formula; space group; system; method; result
ZrTi3N2 (010) surface; Amm2; 10.4 Å film; r2SCAN+SOC; density of states within about 0.2 eV of the Fermi energy 0.686 states/eV per atom
Ru2CuAl3; P4/mmm; -; PBEsol; E_f -0.57 eV per atom
La2Pt4CuSi3; C222; -; LDA; density of states within about 0.4 eV of the Fermi energy 0.542 states/eV per atom
Be2SnSiP4 (100) surface; I-4; 13.1 Å film; r2SCAN; surface energy 1.23 J/m²